Simulation summary

With r²SCAN, we obtain for an O atom (bonded to 1 In, 1 Ga and 2 Zn; 3.70 Å from the defect) at interstitial H (charge -1; as H on metal; nearest metals Zn at 1.7 Å, In at 1.9 Å, Zn at 2.4 Å, In at 3.1 Å and Ga at 3.5 Å) in am-InGaZnO4 (remark: such values missed their lab check; a learned potential made the glass; usually not the lowest form at this charge) a quadrupole coupling C_Q of ¹⁷O of -1.28 MHz and a field-gradient asymmetry η of 0.25.